1. half-Heusler ErPtSb: HSE06 hybrid DFT intrinsic σ/τ at 600 K 0.0059 ×10¹⁸ per Ω m s, intrinsic σ/τ at 900 K 0.13 ×10¹⁸ per Ω m s
2. monoclinic SrMoO3 (strontium molybdate(IV)) [C2/m, monoclinic]: r²SCAN+U percent change in lattice parameter a per 1% change in volume 0.30, percentage b-axis strain at 1% volumetric strain 0.44, linear strain along c (%) per 1% increase in volume 0.37
3. monoclinic Zn2Ge3O8 [C2/m, monoclinic]: r2SCAN meta-GGA ε_inf 3.73, ionic dielectric constant 7.34, refractive index 1.93, linear birefringence 0.100, reflectivity below the band gap 0.101, electronic polarizability αe 15.3 Å³ per formula unit
4. orthorhombic Sr(VO)2(PO4)2 [Fdd2, orthorhombic], at a temperature of 300 K: r²SCAN+U percentage ratio of third-order to harmonic forces under classical thermal sampling 13, percentage of the inverse lifetime of heat-carrying phonons due to four-phonon collisions 7, 100 × κC/(κP + κC) 11